DFT results

We ran r2SCAN with the coupling to phonons on inverse perovskite La3InO (spin-orbit: if heavy) and found that its Sommerfeld coefficient γ (r2SCAN, SOC-corrected where applicable) is 7.89 mJ/(mol K²).
When Sc2PbS in R-3m is calculated with Eliashberg theory (on r2SCAN's linear response, with PBEsol's spin-orbit correction), the Sommerfeld coefficient γ (r2SCAN, SOC-corrected where applicable) is 15.85 mJ/(mol K²), the anisotropic Eliashberg T_c (r2SCAN, with any spin-orbit correction) is 7.7 K, the λ is 1.00, the superconducting critical temperature T_c from the isotropic Eliashberg equations is 7.4 K, the r2SCAN pairing gap variation over the Fermi surface, with spin-orbit correction if any is 57 % and the London magnetic penetration depth of the defect-free crystal (r2SCAN plus any SOC correction) is 73 nm.
When Ti8C3N4 in R-3m (spin-orbit: if heavy) is calculated with r2SCAN with the coupling to phonons, the Sommerfeld coefficient γ (r2SCAN, SOC-corrected where applicable) is 11.96 mJ/(mol K²).
When indium antimony telluride (In3SbTe2) in Immm, No. 71 is calculated with Eliashberg theory (on r2SCAN's linear response, with PBEsol's spin-orbit correction), the Sommerfeld coefficient γ (r2SCAN, SOC-corrected where applicable) is 5.75 mJ/(mol K²), the anisotropic Eliashberg T_c (r2SCAN, with any spin-orbit correction) is 0.4 K, the λ is 0.446, the T_c from the isotropic Eliashberg equations using r2SCAN with any SOC correction applied is 0.4 K, the London magnetic penetration depth of the defect-free crystal (r2SCAN plus any SOC correction) is 42 nm and the clean-limit coherence length (r2SCAN, with any SOC correction) is 2834 nm.
We ran Eliashberg theory (on r2SCAN's linear response, with PBEsol's spin-orbit correction) on Y3PtO in Cmcm, No. 63 and found that its Sommerfeld coefficient γ (r2SCAN, SOC-corrected where applicable) is 11.99 mJ/(mol K²), its anisotropic Eliashberg T_c (r2SCAN, with any spin-orbit correction) is 1.3 K, its λ is 0.54, its superconducting critical temperature T_c from the isotropic Eliashberg equations is 1.1 K, its r2SCAN pairing gap variation over the Fermi surface, with spin-orbit correction if any is 64 % and its London magnetic penetration depth of the defect-free crystal (r2SCAN plus any SOC correction) is 105 nm.
We ran r2SCAN with the coupling to phonons on ZrMoP in P-62m, No. 189 and found that its Sommerfeld coefficient γ (r2SCAN, SOC-corrected where applicable) is 3.48 mJ/(mol K²).
When NbSi in Cmcm, No. 63 is calculated with r2SCAN with the coupling to phonons, the Sommerfeld coefficient γ (r2SCAN, SOC-corrected where applicable) is 4.49 mJ/(mol K²).
We ran Eliashberg theory (on r2SCAN's linear response, with PBEsol's spin-orbit correction) on AcRh6Sn4 in P-6m2, No. 187 and found that its Sommerfeld coefficient γ (r2SCAN, SOC-corrected where applicable) is 11.77 mJ/(mol K²), its anisotropic Eliashberg T_c (r2SCAN, with any spin-orbit correction) is 0.0 K, its λ is 0.23, its superconducting critical temperature T_c from the isotropic Eliashberg equations is 0.0 K, its λ⟨ω²⟩ (r2SCAN, with any SOC correction) is 53 meV² and its r2SCAN logarithmically averaged phonon energy ħω_log, with the spin-orbit coupling correction if any is 12.4 meV.
We ran r2SCAN with the coupling to phonons on La3YO in Pm-3m and found that its Sommerfeld coefficient γ (r2SCAN, SOC-corrected where applicable) is 14.34 mJ/(mol K²).
When Nb5Ge in Cmmm is calculated with r2SCAN with the coupling to phonons, the Sommerfeld coefficient γ (r2SCAN, SOC-corrected where applicable) is 15.12 mJ/(mol K²).
We ran r2SCAN with the coupling to phonons on V5Al2C3 in R-3m, No. 166 and found that its Sommerfeld coefficient γ (r2SCAN, SOC-corrected where applicable) is 14.46 mJ/(mol K²).
When In3Se2S2 in C2/m is calculated with r2SCAN with the coupling to phonons, the Sommerfeld coefficient γ (r2SCAN, SOC-corrected where applicable) is 4.76 mJ/(mol K²).
We ran Eliashberg theory (on r2SCAN's linear response, with PBEsol's spin-orbit correction) on Sr2PtGa in R3m, No. 160 and found that its Sommerfeld coefficient γ (r2SCAN, SOC-corrected where applicable) is 11.09 mJ/(mol K²), its anisotropic Eliashberg T_c (r2SCAN, with any spin-orbit correction) is 0.6 K, its λ is 0.43, its superconducting critical temperature T_c from the isotropic Eliashberg equations is 0.3 K, its London magnetic penetration depth of the defect-free crystal (r2SCAN plus any SOC correction) is 57 nm and its clean-limit coherence length (r2SCAN, with any SOC correction) is 1995 nm.
When Sc5AsTe5 in C2/m, No. 12 is calculated with Eliashberg theory (on r2SCAN's linear response, with PBEsol's spin-orbit correction), the Sommerfeld coefficient γ (r2SCAN, SOC-corrected where applicable) is 13.73 mJ/(mol K²), the anisotropic Eliashberg T_c (r2SCAN, with any spin-orbit correction) is 0.0 K, the λ is 0.24, the T_c from the isotropic Eliashberg equations using r2SCAN with any SOC correction applied is 0.0 K, the λ⟨ω²⟩ (r2SCAN, with any SOC correction) is 89 meV² and the r2SCAN logarithmically averaged phonon energy ħω_log, with the spin-orbit coupling correction if any is 15.8 meV.
When Ti4AlC3 in P63/mmc, No. 194 is calculated with r2SCAN with the coupling to phonons, the Sommerfeld coefficient γ (r2SCAN, SOC-corrected where applicable) is 4.74 mJ/(mol K²).
When V2BC in Cmcm, No. 63 is calculated with r2SCAN with the coupling to phonons, the Sommerfeld coefficient γ (r2SCAN, SOC-corrected where applicable) is 7.28 mJ/(mol K²).
We ran r2SCAN with the coupling to phonons on Li4CuGa3 in R3m, No. 160 (spin-orbit: if heavy) and found that its Sommerfeld coefficient γ (r2SCAN, SOC-corrected where applicable) is 5.88 mJ/(mol K²).
We ran r2SCAN with the coupling to phonons on ZrRu3B in Pm-3m, No. 221 and found that its Sommerfeld coefficient γ (r2SCAN, SOC-corrected where applicable) is 6.07 mJ/(mol K²).
When NaPb3 in Pm-3m is calculated with Eliashberg theory (on r2SCAN's linear response, with PBEsol's spin-orbit correction), the Sommerfeld coefficient γ (r2SCAN, SOC-corrected where applicable) is 12.61 mJ/(mol K²), the anisotropic Eliashberg T_c (r2SCAN, with any spin-orbit correction) is 6.6 K, the r2SCAN e-ph coupling parameter λ (incl. SOC correction, if any) is 1.47, the T_c from the isotropic Eliashberg equations using r2SCAN with any SOC correction applied is 6.5 K, the r2SCAN pairing gap variation over the Fermi surface, with spin-orbit correction if any is 16 % and the London magnetic penetration depth of the defect-free crystal (r2SCAN plus any SOC correction) is 56 nm.
When Ho3O2Se in P-3m1 (spin-orbit: if heavy) is calculated with r2SCAN with the coupling to phonons, the Sommerfeld coefficient γ (r2SCAN, SOC-corrected where applicable) is 8.80 mJ/(mol K²).
When Nb3W2Mo4 in P-3m1, No. 164 is calculated with Eliashberg theory (on r2SCAN's linear response, with PBEsol's spin-orbit correction), the Sommerfeld coefficient γ (r2SCAN, SOC-corrected where applicable) is 11.74 mJ/(mol K²), the anisotropic Eliashberg T_c (r2SCAN, with any spin-orbit correction) is 0.0 K, the λ is 0.24, the superconducting critical temperature T_c from the isotropic Eliashberg equations is 0.0 K, the λ⟨ω²⟩ (r2SCAN, with any SOC correction) is 134 meV² and the r2SCAN logarithmically averaged phonon energy ħω_log, with the spin-orbit coupling correction if any is 21.4 meV.
When Ni3RhZn4 in Pmmm is calculated with r2SCAN with the coupling to phonons, the Sommerfeld coefficient γ (r2SCAN, SOC-corrected where applicable) is 4.86 mJ/(mol K²).
We ran r2SCAN with the coupling to phonons on ZrGa in I41/amd and found that its Sommerfeld coefficient γ (r2SCAN, SOC-corrected where applicable) is 2.71 mJ/(mol K²).
We ran Eliashberg theory (on r2SCAN's linear response, with PBEsol's spin-orbit correction) on Mg7Sn in P-6m2, No. 187 and found that its Sommerfeld coefficient γ (r2SCAN, SOC-corrected where applicable) is 11.04 mJ/(mol K²), its anisotropic Eliashberg T_c (r2SCAN, with any spin-orbit correction) is 0.5 K, its r2SCAN e-ph coupling parameter λ (incl. SOC correction, if any) is 0.45, its T_c from the isotropic Eliashberg equations using r2SCAN with any SOC correction applied is 0.5 K, its London magnetic penetration depth of the defect-free crystal (r2SCAN plus any SOC correction) is 41 nm and its clean-limit coherence length (r2SCAN, with any SOC correction) is 1747 nm.